DFT results

Compound  Symmetry  System  Functional  Remark  Result
HfTiSnS6  P3m1, no. 156  neutral tin antisite on the titanium site, calculated in a cell of 36 atoms  OFR2  -  theoretical energy separation between the highest filled and lowest empty states 0.000 eV
PbSi2C3  P3m1, no. 156  neutral silicon monovacancy (site 1 of 4), calculated in a cell of 36 atoms  DFT-HSE06  -  theoretical energy separation between the highest filled and lowest empty states 0.000 eV
beta-SO3  P2_1/c, no. 14  platinum-for-sulfur substitution, with 12.5% platinum  rVV10  -  theoretical energy separation between the highest filled and lowest empty states 0.682 eV
LiLa2RuO6  P21/c  neutral La vacancy, 40-atom cell  DFT-PBEsol  not the ground state  theoretical energy separation between the highest filled and lowest empty states 0.000 eV
HfTiS2Se2  C2/m  N substituting for S, 1 in 12  SG4  -  theoretical energy separation between the highest filled and lowest empty states 0.000 eV
InCrO2  R-3m, no. 166  -  DFT (LDA)  doubtful: the moment doesn't fit the electron count, so bands are partly filled on this k-mesh  theoretical energy separation between the highest filled and lowest empty states 0.000 eV
Ta3Al2C  P4_132, no. 213  rhodium-for-tantalum substitution, substitution level 1/12  DFT-HSE06  -  theoretical energy separation between the highest filled and lowest empty states 0.000 eV
monoclinic InVO4  C2/m  Nb substituting for In (site 1 of 2), 12.5% Nb  r²SCAN+rVV10  -  theoretical energy separation between the highest filled and lowest empty states 0.796 eV
Ga8P2As3Sb3  P3m1  neutral Sb interstitial, 48-atom cell  DFT-r2SCAN  -  theoretical energy separation between the highest filled and lowest empty states 0.000 eV
Zn2In2O5  R3m, no. 160  phosphorus-for-oxygen substitution (site 5 of 5), substitution level 1/20  r²SCAN+rVV10  -  theoretical energy separation between the highest filled and lowest empty states 0.000 eV
stannite CuMn2InSe4  -  chromium-for-manganese substitution, substitution level 1/8  DFT-HSE06  -  theoretical energy separation between the highest filled and lowest empty states 1.658 eV; total magnetic moment per cell 1 μB; max. atomic spin moment ms 4.521 μB
BaTi2Nb2O6  P4/mmm  -  HSEsol  -  theoretical energy separation between the highest filled and lowest empty states 0.059 eV
SrAuAs  P6_3/mmc, no. 194  neutral strontium monovacancy, calculated in a cell of 24 atoms  DFT-PBEsol  -  theoretical energy separation between the highest filled and lowest empty states 0.000 eV
CoTeS  -  boron-for-sulfur substitution in a sheet, substitution level 1/12  DFT-HSE06  -  theoretical energy separation between the highest filled and lowest empty states 0.000 eV
Ti4AlN3  P6_3/mmc, no. 194  arsenic-for-aluminum substitution, with 25% arsenic  r²SCAN+D3(BJ)-ATM  -  theoretical energy separation between the highest filled and lowest empty states 0.000 eV
InAlSe3  Cmc21  neutral Se-on-Al antisite, 30-atom cell  N12  -  theoretical energy separation between the highest filled and lowest empty states 0.103 eV
Fr2CdTe2  Ibam, no. 72  copper-for-cadmium substitution, substitution level 1/6  r²SCAN50  -  theoretical energy separation between the highest filled and lowest empty states 4.058 eV; total magnetic moment per cell 1 μB; max. atomic spin moment ms 0.696 μB
orthorhombic AgCNS  -  titanium-for-silver substitution, substitution level 1/8  DFT-HSE06  -  theoretical energy separation between the highest filled and lowest empty states 1.546 eV; total magnetic moment per cell 1 μB; max. atomic spin moment ms 1.115 μB
In3Ga4AsSb6  Cm, no. 8  neutral indium antisite on the antimony site (site 1 of 6), calculated in a cell of 42 atoms  SCAN+rVV10  doubtful: the moment doesn't fit the electron count, so bands are partly filled on this k-mesh  theoretical energy separation between the highest filled and lowest empty states 0.000 eV
YSc3In2N6  P3m1  S substituting for N (site 1 of 6), 1 in 24  DFT-HSE06  -  theoretical energy separation between the highest filled and lowest empty states 0.000 eV
scheelite-type LuVO4  -  germanium-for-oxygen substitution, substitution level 1/16  B1WC  -  theoretical energy separation between the highest filled and lowest empty states 1.608 eV; total magnetic moment per cell 2 μB
LaAuSb  P6_3/mmc, no. 194  cadmium-for-antimony substitution, substitution level 1/12  BLYP  -  theoretical energy separation between the highest filled and lowest empty states 0.000 eV
ordered In0.5Ga0.5As0.5Sb0.5  P222_1, no. 17  selenium-for-antimony substitution, substitution level 1/8  DFT-PBEsol  -  theoretical energy separation between the highest filled and lowest empty states 0.000 eV
BaSn2O3  Pca2_1, no. 29  nitrogen-for-oxygen substitution (site 2 of 3), substitution level 1/12  DFT-HSE06  doubtful  theoretical energy separation between the highest filled and lowest empty states 0.441 eV
K2SO3  P-3m1, no. 164  chlorine-for-oxygen substitution, substitution level 1/18  HSE12  -  theoretical energy separation between the highest filled and lowest empty states 3.087 eV; total magnetic moment per cell 1 μB; max. atomic spin moment ms 0.189 μB
ordered Sn0.25Ge0.75Te  R3m, no. 160  -  WC  -  theoretical energy separation between the highest filled and lowest empty states 0.146 eV
In4AlN5  Cm  neutral Al interstitial, 30-atom cell  rVV10  -  theoretical energy separation between the highest filled and lowest empty states 0.000 eV
In2TeSe  P-6m2  -  BEEF-vdW  -  theoretical energy separation between the highest filled and lowest empty states 0.093 eV
CuAlTe2  I-42d  Hf substituting for Al, 25% Hf  HISS  -  theoretical energy separation between the highest filled and lowest empty states 0.988 eV; total magnetic moment per cell 1 μB; max. atomic spin moment ms 0.596 μB
Sn3SeTe2  P-3m1, no. 164  antimony-for-selenium substitution, substitution level 1/4  DFT-HSE06  -  theoretical energy separation between the highest filled and lowest empty states 0.000 eV
In5Al2PAs6  Imm2, no. 44  neutral hydrogen interstitial defect, calculated in a cell of 28 atoms  DFT-PBEsol  -  theoretical energy separation between the highest filled and lowest empty states 0.000 eV
In7NP3As3  Imm2, no. 44  -  sX-LDA  -  theoretical energy separation between the highest filled and lowest empty states 0.131 eV